First-principles data

1. Pb3ZrSn2O9 (No. 65): PBEsol ΔE_f -1.83 eV atom⁻¹
2. ordered Sn1.5Ge1.5As4 (No. 166): PBEsol (remark: doubtful: it includes the strain energy of another functional's geometry) ΔE_f 0.19 eV atom⁻¹